First-principles data

- Zr3GeO7 (C2/c): HSE06 calculated band gap 3.4 eV
- Ca2BeAl2Si3 (P3m1): r2SCAN volume 20 Å³/atom
- ZnAl2O4 spinel (Fd-3m): r2SCAN hole self-trapping energy 0.22 eV, depth of the self-trapped hole's level 1.00 eV
- NaInI3 (R-3): r2SCAN+rVV10 magnetic moment 0.0 μB/atom